DFT results

r2SCAN+U predicts that K2AgCoF6 [P-1] has a number of electrons in occupied 3p states per K atom of 6.0, a centroid of the occupied K 3p PDOS (E_VBM = 0) of -12.07 eV, a number of electrons in occupied 4d states per Ag atom of 9.9, a centroid of the occupied Ag 4d PDOS (E_VBM = 0) of -1.17 eV, a number of electrons in occupied 3d states per Co atom of 6.7 and a centroid of the occupied Co 3d PDOS (E_VBM = 0) of -5.62 eV.

r2SCAN predicts that LuBiV2O8 [I-4m2] has a formation energy per atom of -2.67 eV per atom.

r2SCAN+rVV10 gives K2HBr [Pnma] a m_h* (∥ b) of 3.1 m₀, a hole effective mass along the a axis of 3.1 m₀ and an effective hole mass along the crystallographic c axis of 4.7 m₀.

r2SCAN predicts that SrY3Al8 [P3m1] has a N(E_F) of 0.59 per eV per atom.

r2SCAN predicts that Cu3MnGa2Se6 [Fdd2] has a nearest-neighbour Cu–Se distance of 2.39 Å, a nearest-neighbour Ga–Se distance of 2.41 Å and a nearest-neighbour Mn–Se distance of 2.49 Å.

r2SCAN predicts that Pb2MoO3F4 [Cc] has a distance to the convex hull of 0.0 meV atom⁻¹, a cohesive energy per atom of 4.69 eV per atom, a ρ of 7.22 g/cm3 and a SOC-corrected formation energy of -2.287 eV per atom.

r2SCAN predicts that Sc5Zr3N8 [R-3m] has an EFG V_zz (Zr) of 0.58 ×10²¹ V/m², an EFG asymmetry parameter η at the Zr site of 0.13, a magnitude of e²qQ/h at the Zr site of 2.46 MHz and a highest zero-field quadrupole resonance frequency of the Zr nuclei of 0.735 MHz.

r2SCAN+rVV10 gives AgInGa2Cl8 [P-3] a volume of 26.0 Å^3/atom.

r2SCAN predicts that RbLaTe2O8 [C2/c] has a number of electrons in occupied 5s states per Te atom of 0.7, a centroid of the occupied Te 5s PDOS (E_VBM = 0) of -9.32 eV, a number of electrons in occupied 5p states per Te atom of 1.3, a centroid of the occupied Te 5p PDOS (E_VBM = 0) of -5.09 eV, a number of electrons in occupied 2p states per O atom of 4.9 and a centroid of the occupied O 2p PDOS (E_VBM = 0) of -2.02 eV.

r2SCAN+U+rVV10 gives MoN2F4 [P-1] a K_0 of 18 GPa.

r2SCAN+U shifted to the HSE06 gap gives CeMnPuO6 [P42nm] a n_⊥c (λ = 589 nm) of 2.28 and a refractive index along the c axis at 589 nm of 2.69.

r2SCAN gives Cu2FeGa [P4/mmm] an EFG V_zz (Cu) of -3.17 ×10²¹ V/m², an EFG asymmetry parameter η at the Cu site of 0.84, a magnitude of e²qQ/h at the Cu site of 16.9 MHz, a highest zero-field quadrupole resonance frequency of the Cu nuclei of 9.37 MHz, an EFG V_zz (Fe) of 0.39 ×10²¹ V/m² and an EFG asymmetry parameter η at the Fe site of 0.00.

r2SCAN gives SrCu2Zn3 [Cmcm] a volume-normalized absorption cross section of a small nanosphere in water (400–700 nm) of 28 μm²/μm³ and a volume-normalized absorption cross section of a small nanosphere in water (700–1350 nm) of 3.1 μm²/μm³.

r2SCAN predicts that Y2NiCu [Amm2] has a reflectance at 450 nm of 52 %, a reflectance at 550 nm of 57 %, a reflectance at 633 nm of 56 % and a reflectance at 650 nm of 57 %.

r2SCAN+U predicts that V2SiO4 [Fd-3m] has an EFG V_zz (V) of 1.21 ×10²¹ V/m², an EFG asymmetry parameter η at the V site of 0.03, a magnitude of e²qQ/h at the V site of 1.52 MHz, a highest zero-field quadrupole resonance frequency of the V nuclei of 0.326 MHz, an EFG V_zz (Si) of 0.21 ×10²¹ V/m² and an EFG asymmetry parameter η at the Si site of 0.36.

r2SCAN+U+rVV10 shifted to the HSE06 gap predicts that WMo2Cl12 [P-31m] has a refractive index in the long-wavelength limit of 2.25, a high-frequency relative permittivity of 5.07, a 589 nm refractive index of 2.57, a long-wavelength refractive-index anisotropy of 0.017, a double refraction for 589 nm light of 0.302 and a direct optical absorption onset E_onset at 1 μm⁻¹ of 1.72 eV.